First-principles data

With r2SCAN on r2SCAN+rVV10 geometries, we obtain for a surface Ta atom (bonded to H and 10 Ta; level with the adsorbate-free surface's top heavy atom; one of 2 alike) beside reacted AlMe2(OiPr) (split into C5H12AlO (on Ta) and H (on Ta)) on bare Ta(110) (coverage 0.81 per nm²) (remark: other products may be lower) a net Bader charge of the tantalum atom in the ground state of 0.05 e, a final-state partial charge on Ta from Bader analysis, including the charge of the core hole of -0.65 e and a difference between the highest and lowest initial-state Ta 4f7/2 shifts of like atoms of 0.19 eV.